DFT results

Cu3Au-type PtCu3, external pressure of 1.5 GPa; PET-OMAD-S (machine-learned potential); longitudinal wave velocity of the polycrystalline aggregate: 4.556 km s⁻¹; polycrystalline shear wave velocity: 2.171 km s⁻¹; θ_D from the mean sound velocity: 315.6 K
Au3Pb [Pm-3m, #221]; DFT (PBEsol) (remark: without LO-TO splitting); highest phonon wavenumber at q = 0 (without LO–TO splitting): 113 cm⁻¹
CaNi2P2 [I4/mmm, #139], lattice fixed to that of YNi2P2; DFT (PBE); electronic density of states near the Fermi level (within about 0.2 eV): 0.433 states/eV per atom
wurtzite ZnS [P63mc]; PBE+D3(BJ); ΔE_f: -0.86 eV per atom; vs measured: ZnS (phase not stated): formation enthalpy -200.8 kJ/mol (298 K)